Computed values

With PBEsol, we obtain for neutral C_{i} in Cu2Zn3 in Fdd2, #43 (30-atom supercell) a density of states within about 0.4 eV of the Fermi energy of 0.223 states/eV per atom.